Computed values

formula  space group  theory  result
orthorhombic Y5Co2Te2  Cmcm, no. 63  DFT (r2SCAN)  magnetic ordering temperature in the mean-field approximation 886 K; Weiss temperature θW 885 K; spin-wave bandwidth 694 meV
trigonal CuMn2O6  P-31m, no. 162  DFT (r2SCAN)  magnetic ordering temperature in the mean-field approximation 585 K; Weiss temperature θW 585 K; spin-wave stiffness 994 meV Å²; magnetic exchange stiffness (Aex) 14 pJ/m
BaMnRhO6  P312  DFT (r2SCAN)  magnetic ordering temperature in the mean-field approximation 702 K; Weiss temperature θW -772 K; spin-wave bandwidth 154 meV
hexagonal EuCuP  P6_3/mmc, no. 194  r2SCAN+U  magnetic ordering temperature in the mean-field approximation 51 K; Weiss temperature θW 51 K; spin-wave bandwidth 5.9 meV; spin-wave stiffness 19 meV Å²; magnetic exchange stiffness (Aex) 0.94 pJ/m
monoclinic SrFeO2Br  C2/m, no. 12  DFT (r2SCAN)  magnetic ordering temperature in the mean-field approximation 501 K; Weiss temperature θW -500 K
Rb2Na(CO3)2  R-3m  DFT (r2SCAN)  magnetic ordering temperature in the mean-field approximation 142 K; Weiss temperature θW 142 K; spin-wave bandwidth 648 meV; spin-wave stiffness 135 meV Å²; magnetic exchange stiffness (Aex) 0.33 pJ/m
tetragonal MnSnRuO6  P4_2nm, no. 102  DFT (r2SCAN)  magnetic ordering temperature in the mean-field approximation 334 K; spin-wave bandwidth 89 meV; spin-wave stiffness 637 meV Å²; magnetic exchange stiffness (Aex) 2.6 pJ/m
tetragonal Ni5GeSe2  I4/mmm, no. 139  DFT (r2SCAN)  magnetic ordering temperature in the mean-field approximation 133 K; Weiss temperature θW 89 K
Ca8Mn5Ti3O24  P4/mmm  DFT (r2SCAN)  magnetic ordering temperature in the mean-field approximation 220 K
monoclinic Cs2Rb(CO3)2  C2/m, no. 12  DFT (r2SCAN)  magnetic ordering temperature in the mean-field approximation 135 K; Weiss temperature θW 135 K; spin-wave bandwidth 628 meV; spin-wave stiffness 63 meV Å²; magnetic exchange stiffness (Aex) 0.12 pJ/m
tetragonal Zr4MnZn3  P4/mmm, no. 123  DFT (r2SCAN)  magnetic ordering temperature in the mean-field approximation 1390 K; Weiss temperature θW 1380 K
KGdCoO3  Cmcm  DFT (r2SCAN)  magnetic ordering temperature in the mean-field approximation 101 K